Formula	Case	Method	Remark	Result
single Pb atom on suspended single-layer InSe with one V_Se in the top face	where it lands from above	r2SCAN+rVV10	this method missed its lab check	height above the sheet's mid-plane 3.65 Å
one C atom on a suspended h-BN monolayer with an SW defect	the relaxed defect's two sides differ, and one is called the upper, at a site where it displaces an atom of the sheet	r2SCAN+rVV10	bonds of the sheet break open; new bonds form within the sheet; the atom heals the defect	height above the sheet's mid-plane 0.46 Å; lateral distance from the defect's centre 0.95 Å; shortest distance from the guest C to the sheet's N 1.35 Å; shortest distance from the guest C to the sheet's B 1.55 Å
one Ca atom on free-standing monolayer 1T-PtS2 with one S vacancy in the upper face	where it lands from below	r2SCAN+rVV10	this method missed its lab check	height above the sheet's mid-plane -2.72 Å
one Cu adatom on free-standing monolayer 1T-PtSe2 with one Pt vacancy	at its deepest site	r2SCAN+rVV10	a much deeper state that heals the lattice may be missing; a lower state that displaces an atom of the sheet isn't counted	height above the sheet's mid-plane -1.27 Å; Bader charge of Cu 0.38 e; Hirshfeld moment of Cu 0.15 μB; net spin moment 1 μB; shortest Cu-Se distance 2.41 Å; shortest Cu-Pt distance 2.45 Å
one S atom on free-standing monolayer 1H-MoS2 with O in place of one S of the upper face	at a site where it displaces an atom of the sheet	r2SCAN+rVV10	bonds of the sheet break open	height above the sheet's mid-plane 1.46 Å; lateral distance from the defect's centre 0.00 Å; shortest distance from the guest S to the sheet's O 1.47 Å; shortest distance from the guest S to the sheet's Mo 2.38 Å
one Cs adatom on free-standing monolayer 1T-PtSe2 with one Pt vacancy	where it lands from below	r2SCAN+rVV10	this method missed its lab check	height above the sheet's mid-plane -3.09 Å
one Ar atom on free-standing monolayer 1H-MoS2 with a vacancy of one Mo and three of its S neighbours (cut from the upper face)	in its physisorption well on the way out below	r2SCAN+rVV10	the defect has reconstructed, with an atom moved to another site	height above the sheet's mid-plane -3.82 Å; lateral distance from the defect's centre 1.77 Å; Bader charge of Ar -0.01 e; shortest distance from the guest Ar to the sheet's Mo 4.17 Å; shortest distance from the guest Ar to the sheet's S 3.81 Å; largest displacement of an atom of the sheet 0.01 Å